Calculated properties

Crystal  Symmetry  Case  Functional  Remark  DFT-scaled ordering energy (ML potential cluster expansion) [meV/atom]
orthorhombic Be2GeO4  Pnma  pair: Be Ge  PET-MAD, in a cluster expansion on structures that the potential relaxed and DFT didn't  not scaled to DFT  155
tetragonal La2BiTe3  P-4m2  pair: Bi Te  PET-MAD, in a cluster expansion on structures that the potential relaxed and DFT didn't  not scaled to DFT  97